Hf₃VO₈ [#115] was studied in DFT (PBEsol), where its mean atomic volume equals 10.5 Å³ per atom.
NaHgSe [#12] (-1% uniaxial strain along [001]) was studied in MACE-MPA-0 (machine-learned potential), where its mean atomic volume equals 31.5 Å³ per atom.
TiZnPt₁₀P₂ [#139] was studied in DFT (PBEsol), where its mean atomic volume equals 14.8 Å³ per atom.
Within r²SCAN+rVV10, Sc₃Hf₂TaPt₆ [#65] is found to have a mean atomic volume of 17.6 Å³ per atom.